Simulation summary

Al3In3WO12 (R3) was studied in r2SCAN meta-GGA (remark: doubtful: it includes the strain energy of another functional's geometry), where its ΔE_mix vs. R-3 In₆WO₁₂ and R-3 Al₆WO₁₂ equals 53.67 meV per atom.